Simulation summary

| formula | space group | system | functional | remark | result |
|---|---|---|---|---|---|
| RuSi | No. 221 | palladium-for-ruthenium substitution (PdRu), Δμ_i ≤ 0 and vacancy E_f ≥ 0 as the only bounds on the rich limits, no limits from other compounds | RPBE on r²SCAN geometries | not checked against measurements; may not be converged with the cell's size | heat of solution of bulk palladium at the Ru-rich limit 0.71 eV; heat of solution of bulk palladium at the Si-rich limit 0.24 eV |
| β-Ga2O3 | No. 12 | nitrogen-carbon pair (NO–CO), charge +1, at a 3-fold site of O, C1 symmetry, local vibrational mode: the 2nd highest of 2 | PBEsol at r²SCAN's lattice | its lab check passed, but had no case like this; may lie within the host's longitudinal optical band | harmonic vibrational frequency 804 cm-1 |
| CH3 adsorbed on Si-terminated CoSi2(111) precovered with 9.9 Cl per nm² | - | 1.12 nm² cell | rev-vdW-DF2 | the surface itself rearranges; the layer rearranges into a higher form than its reference, and a lower one may exist; an adsorbed state may be short-lived; the layer has a lower arrangement that the search missed; may include a further rebuilding of the surface | net QTAIM charge on the adsorbate -0.58 e; work function shift upon adsorption -0.13 eV; highest-frequency harmonic mode of the adsorbate 3058 cm-1 |
| In–As bond cleavage in In(OH)2(H2O)-AsH2 (a cluster model of InAs) by HF in aqueous solution | - | plus 3 explicit H2O, etchant conc. 1 M, route beginning with attachment of the incoming group to the metal | ωB97M-V/SMD//B3LYP-D4 | this method missed its lab check; includes the metal's uptake of water; the metal may hold too few waters | electronic energy of the third saddle point (In-As breaking) relative to the separated-reactant limit -38.7 kJ/mol |
| monoclinic ZrO2 | No. 14 | niobium-lanthanum pair (NbZr–LaZr), charge +1, spin 1/2, about C1 symmetry, nucleus: O with 2 Zr at 2.06 to 2.11 Å, 1 O at 2.10 Å and 1 La at 2.36 Å, 2.1 Å from the atom with the most spin | HSE | a lower, rearranged state exists | N_p↑ − N_p↓ in the atom's PAW sphere 0.408 electrons |
| (101) face of alpha-cristobalite (SiO2) bearing 4.9 NH2 groups per square nanometer | - | N atom (in C6H18N3Zr; bonded to 2 C and Zr; one of 3 alike) of the adsorbed product of the step N-H* + Zr(NMe2)4 → N-Zr(NMe2)3* + HNMe2, adsorbate coverage of 0.61 per nm² | PBEsol ΔSCF on r²SCAN+rVV10 geometries | not checked against measurements; one of several forms of this termination; the surface is metastable, as it has a lower form; the product may have lower forms | core-level shift (CLS) of N 1s relative to N with 2 C and one Zr as bonded neighbours in the isolated Zr(NMe2)4 molecule -0.97 eV |
| a free-standing (110) film of 4 cation layers cut from polar orthorhombic (Pca21) Hf0.5Zr0.5O2 | - | polar axis c, Hf and Zr in alternate planes, bare | LDA on r²SCAN+rVV10 geometries | not checked against measurements; it may have no barrier to the lower form; only metastable | γ_surf (mean of both faces) 1.71 J/m²; ΔE vs. bulk monoclinic (P21/c) 1025.3 meV per cation; absolute difference in E_vac between the top and bottom surfaces 0.00 eV |
| the reaction Ir(acac)(CO)2* → Ir(CH3C(O)CC(CH3)O)(CO)2* + H* on Ir(211) precovered with 6.6 CH3 per nm² | - | 1.82 nm² cell, acac: acetylacetonate | RPBE//rev-vdW-DF2 | the top lies below the separated reactants or products | E_a,app (from the gas-phase reactant) 2.22 eV; TS energy shift, covered minus clean surface, gas-referenced 3.26 eV |
| amorphous InGaZnO4 | - | In atom (bonded to 6 O; to 5 O without the defect; 3.81 Å from the defect) at an O vacancy holding one H (charge -1; as H on metal; the missing O was bonded to 1 In, 1 Ga and 1 Zn; nearest metals Zn at 1.7 Å, In at 1.9 Å, Ga at 2.3 Å, Ga at 2.6 Å and Ga at 3.1 Å) | HSE06 on r²SCAN geometries | such values missed their lab check, which had only other elements; a learned potential made the glass; it may ionize in a larger cell; metals trap two of the electrons, and in HSE06 such forms are almost never as stable as charge +1 | ¹¹⁵In quadrupolar coupling constant C_Q 216 MHz |
| the aqueous cleavage of the Si-O bond of SiF3-OAl(OH)2(H2O) (a cluster model of a silicate of Al) by OH⁻ | - | 3 further explicit waters, etchant at 1 mol/L, associative path | ωB97M-V/C-PCM//B3LYP-D4 | this method missed its lab check; the change with temperature is unreliable; rough, as its top isn't a saddle; the metal has fewer neighbors than in many solids, so may react far more easily than its film; the metal may hold too few waters; forms with a further bridge, which can be much lower, were left out | log10 of the pseudo-first-order Eyring rate constant per bond in s⁻¹ at 80 °C and 1 mol/L etchant 8.0 |
| zircon-type HfSiO4 | - | phosphorus-lanthanum pair (PSi–LaHf), charge +1, spin 1/2, about C2v symmetry, nucleus: Si with 4 O at 1.61 to 1.62 Å, 1.62 Å from the atom with the most spin | r²SCAN on HSE06 geometries | not a gapped ground state in this method | Voronoi spin population of the atom -0.007 electrons |
| organosilicate glass (SiCOH) with CH3/Si = 1/3 (Si30C10O55H30 model) | - | reaction Si-O + HBr → Si-Br + H-O of one molecule with one Si-O bond, at a typical Si–O–Si linkage of 138°, breaking bond 1.61 Å, target Si bonded to 4 O, leaving O to 2 Si | rev-vdW-DF2 on r²SCAN+rVV10 geometries | not checked against measurements; the glass is a bond-switching model | E(pre-reaction complex) − E(empty glass) − E(free molecule) -0.47 eV |
| MgAl2O4 spinel | No. 227 | lithium-for-magnesium substitution (LiMg) | HSE | the carriers may be the host's own; a charge may not be stable; the host's gap may be too narrow; not checked against measurements | E(+/0) - E_VBM 0.37 eV |
| decomposition of chemisorbed or physisorbed SiH2 to surface-bound SiH and H on Si/Ti-terminated Ti5Si3(0001) | - | - | r²SCAN+rVV10//rev-vdW-DF2 | not checked against measurements; run without spin, with rev-vdW-DF2's change with spin added; the program warned about an electronic state | reaction energy E_rxn, non-interacting separate adsorbates -0.90 eV |
| loss of one O atom from adsorbed HCHO to the Mo(110) surface, leaving CH2* and O*, at a N(CH3)2 precoverage of 4.5 per nm² | - | slab area 1.12 × 10⁻¹⁴ cm² per cell | optB88-vdW//rev-vdW-DF2 | the same calculation in rev-vdW-DF2 missed its lab check on clean surfaces' barriers; the layer rearranges into a higher form than its reference, and a lower one may exist | intrinsic activation energy of the surface step, from the adsorbed reactant 0.78 eV; reverse barrier height, E_b,rev, from products at infinite separation on the surface 2.36 eV; TS energy shift, covered minus clean surface, gas-referenced 0.78 eV |
| reaction Rh(C2H4)2(acac)* → Rh(C2H4)2* + acac* on Rh(211) precovered with 4.5 Si per nm² | - | 1.78 nm² cell, acac: acetylacetonate | harmonic transition-state theory on optB88-vdW//rev-vdW-DF2 | the same calculation in rev-vdW-DF2 missed its lab check on clean surfaces' barriers; may be too fast, as any rise to the separated fragments isn't counted | base-10 logarithm of the forward reaction rate constant in s⁻¹ at 200 °C 9.2; base-10 logarithm of the forward reaction rate constant in s⁻¹ at 300 °C 10.0; base-10 logarithm of the forward reaction rate constant in s⁻¹ at 400 °C 10.7; log10 of the reaction probability per gas-surface collision at 300 °C 0.0 |
| a-La2Si2O7 | - | reaction La-O + H2 → La-H + H-O of one molecule with one La-O bond, reaction at one typical 2.43 Å bond, where the attacked La has 8 O ligands and the departing O binds 1 Si and 2 La at 108° and 157° to that bond | PBE0-D3(BJ) on r²SCAN+rVV10 geometries | barely checked against measurements; a learned potential made the glass; other bonds change too; probably about 0.2 eV too low, to judge by coupled cluster on molecules; the search is unsure in glasses with a metal; the attacked bond doesn't fully break | energy of the activated complex relative to the free gas and the bare glass 1.57 eV |
| amorphous Ga-Zn oxide (Ga:Zn = 5:1) | - | Ga atom (bonded to 5 O at 1.82 to 2.04 Å), defect-free, quenched sample 3 | r²SCAN | such values missed their lab check; a learned potential made the glass | ⁷¹Ga quadrupole coupling constant (C_Q) -15.7 MHz; η_Q 0.54 |
| zinc-blende AlAs | F-43m | Si on Al's site next to interstitial H, charge 0, C3v symmetry, local vibrational mode: the highest of 2, mainly a stretch of Si-H | r²SCAN | - | mode kinetic energy fraction on the defect H 0.97; mode kinetic energy fraction on the defect Si 0.03; displacement angle θ relative to ⟨111⟩ (defect H) 0 deg |
| gaseous ReO2(OH) | - | name: hydroxodioxorhenium | binary-encounter-Bethe (BEB) theory on G0W0 levels//ωB97X-D3(BJ) | not checked against measurements | electron-impact ionization rate constant (Maxwellian EEDF, T_e = 2 eV) 2.1e-16 m³/s; electron-impact ionization rate constant (Maxwellian EEDF, T_e = 3 eV) 1.7e-15 m³/s; electron-impact ionization rate constant (Maxwellian EEDF, T_e = 5 eV) 1.1e-14 m³/s; electron-impact ionization rate constant (Maxwellian EEDF, T_e = 10 eV) 6.2e-14 m³/s |
| NbC | Fm-3m | Ta migration by the interstitial mechanism | r²SCAN | - | Bader charge on Ta at the saddle point 1.32 e; Ta magnetic moment at the saddle point 0 μB; saddle-point relaxation volume 28.3 Å³; d_min(Ta-C) at the TS 2.02 Å; d_min(Ta-Nb) at the TS 2.34 Å |
| reaction Ru(C6H6)(chd)* → Ru(cyclo[CCHCHCHCHCH])(chd)* + H* on Al-terminated RuAl(100) precovered with 1.9 CH3CH(CH2)CH3 per nm² | - | 1.61 nm² cell, chd: 1,3-cyclohexadiene | harmonic transition-state theory on RPBE//rev-vdW-DF2 | the barrier may be too low, as DFT didn't follow the whole path; may be too fast, as any rise to the separated fragments isn't counted; the reactant is unbound in this method, so this means little | base-10 logarithm of the forward reaction rate constant in s⁻¹ at 200 °C 4.8; base-10 logarithm of the forward reaction rate constant in s⁻¹ at 300 °C 6.2; base-10 logarithm of the forward reaction rate constant in s⁻¹ at 400 °C 7.2 |
| H interstitial near the a-SiO2/β-Ga2O3(-201) interface | - | 5.2 Å into the β-Ga2O3 from interface 2, bonded to 1 O at charge +1, bonded to 2 Ga at charge -1 | HSE | one site in one model; this method missed its lab check | thermodynamic transition level ε(+1/-1) relative to the β-Ga2O3 VBM 3.91 eV; transition level below conduction band of β-Ga2O3 (+1/-1) 0.29 eV; (+1/-1) charge transition level above the VBM of amorphous SiO2 4.31 eV; E_c − E(+1/-1), amorphous SiO2 3.17 eV |
| gas-phase dissociative ionization e⁻ + Zr(OEt)2 → Zr(OEt) + OEt⁺ (rearranged) + 2 e⁻ | - | - | CCSD(T)//ωB97X-D3(BJ) | not checked against measurements; a ground state's spin is unsure | thermochemical threshold E_th(0 K) 11.25 eV |
| gaseous CHFClBr | - | name: bromochlorofluoromethane | binary-encounter-Bethe (BEB) theory on G0W0 levels//ωB97X-D3(BJ) | not checked against measurements | 12 eV total electron ionisation (EI) cross-section 0.174 Å²; 15 eV total electron ionisation (EI) cross-section 1.39 Å²; 20 eV total electron ionisation (EI) cross-section 3.62 Å²; 30 eV total electron ionisation (EI) cross-section 6.91 Å²; 50 eV total electron ionisation (EI) cross-section 9.72 Å²; 70 eV total electron ionisation (EI) cross-section 10.4 Å² |
| amorphous In-Zn oxide (In:Zn = 1:5) | - | Zn atom (bonded to 5 O; 3.86 Å from the defect) at an O vacancy holding one H (charge +1; as H on metal; the missing O was bonded to 4 Zn; nearest metals Zn at 1.9 Å, Zn at 2.0 Å, Zn at 2.1 Å, Zn at 2.1 Å and Zn at 3.5 Å) | r²SCAN | such values missed their lab check; a learned potential made the glass | ⁶⁷Zn C_Q 10.3 MHz; η_Q 0.72 |
| bare Cu(110) | - | surface Cu atom (bonded to H and 7 Cu; 0.1 Å above the adsorbate-free surface's top heavy atom) beside the adsorbed product of the step SiH4 → SiH3* + H*, coverage 0.93 per nm² | r²SCAN ΔSCF on r²SCAN+rVV10 geometries | its lab check passed, but had no case like this; the product may have lower forms | Cu 2p3/2 core-level binding energy (CLBE, Fermi-level reference, aligned to one measured peak) 932.58 eV; Cu 2p3/2 CLS relative to the substrate component -0.22 eV; initial-state contribution to the Cu 2p3/2 core-level shift relative to the substrate peak -0.32 eV; final-state (screening) contribution to the Cu 2p3/2 binding energy shift from the substrate line 0.10 eV |
| TaC | No. 225 | rhodium diffusion by exchange with a vacancy, occupying the Ta lattice site, associated with a missing Ta atom | r²SCAN | this method missed its lab check | diffusion activation energy at constant vacancy concentration 4.29 eV |
| wurtzite ZnO | No. 186 | silicon-copper pair (SiZn–CuZn), energetically preferred configuration in each charge state | HSEsol | not checked against measurements | E(2+/+) - E_VBM 1.75 eV; pressure derivative of the (+2/+1) level position above the valence-band maximum -7 meV/GPa; ∂(E_CBM − ε(+2/+1))/∂P 21 meV/GPa |
| interstitial H near the pseudomorphic In0.5Ga0.5P/GaAs(001) interface | - | 5.3 Å from interface 1 on the In0.5Ga0.5P side, binds 1 P when charged +1 and 1 Ga when charged -1 | HSE | one site in one model; a metastable level; its depth differs with its charge; this method missed its lab check; includes rebonding | vertical CTL from q = +1 to q = 0 with respect to the GaAs VBM 1.51 eV; E_rel (q: +1 → 0, after the vertical transition) 0.30 eV; vertical CTL from q = 0 to q = +1 with respect to the GaAs VBM 0.50 eV; E_rel (q: 0 → +1, after the vertical transition) 0.71 eV; 1D configuration coordinate offset ΔQ, charge states +1/0 6.6 amu^½ Å |
| β-Si3N4(0001) with surface densities of 6.0 NH2/nm² and 6.0 NH/nm² | - | etch step (*N)2SiF2 + HF(g) + H2O(g) → (*N)SiF3 + *NH + H2O(g) (HF breaking the Si-N back bond, with H2O as the proton's relay; once the site has reacted with 1 HF; the site also has a dative bond to *NH2), periodic surface cell, 1.50 nm² in area | HSE06-D3(BJ)//r²SCAN+rVV10 | r2SCAN+rVV10 missed its lab check on barriers; a higher saddle may lie on the way; a lower path may exist | intrinsic barrier from the adsorbed state 1.30 eV; transition-state energy relative to the separated reactants 0.04 eV; reverse barrier height referenced to the adsorbed products 0.98 eV |
| amorphous multicomponent oxide with In, Ga and Zn cations in a mole ratio of 4:1:1 | - | O atom (neighbours Ga at 1.82 Å (which has 4 O), In at 2.10 Å (4 O), In at 2.14 Å (5 O); 2.39 Å from the defect) at an O vacancy (charge 0; the missing O was bonded to 2 In and 1 Ga; nearest metals Ga at 1.6 Å, In at 1.8 Å, In at 2.5 Å, In at 3.3 Å and In at 3.5 Å) | LAK on r²SCAN geometries | such values missed their lab check; a learned potential made the glass | NQCC C_Q for ¹⁷O 4.35 MHz; η_Q 0.47 |